tetragonal Ta (P42/mnm), Li substitutional (Li(Ta)), lowest-energy inequivalent site; r²SCAN; Bader charge on Li: 0.81 e; Li site moment, m(Li): 0 μ_B; relaxation volume ΔV_rel: -5.7 Å³; nearest Li–Ta separation: 2.68 Å
an extra Li atom in amorphous Ta50C25N25, relaxed from the largest voids, mean over sites; r²SCAN (remark: a learned potential made the glass); net atomic charge of Li at its resting site from Bader analysis: 0.85 e; Bader atomic volume of Li in the relaxed resting position: 2.8 Å³; magnetic moment of Li at rest: 0 μ_B; nearest-neighbour distance from Li at its equilibrium position: 1.99 Å
cubic Ag (Fm-3m), vacancy-mediated migration of Li, on the Ag sublattice, in a pair with one Ag vacancy; r²SCAN; net Bader charge of the Li atom in the transition state: 0.87 e; magnetic moment of Li at the transition state: 0 μ_B; transition-state relaxation volume: -4.3 Å³; shortest Li–Ag separation in the transition-state geometry: 2.82 Å
tetragonal IrO2 (P42/mnm), interstitial Li diffusion; r²SCAN; net Bader charge of the Li atom in the transition state: 0.88 e; magnetic moment of Li at the transition state: 0 μ_B; transition-state relaxation volume: 4.9 Å³; shortest Li–O separation in the transition-state geometry: 1.77 Å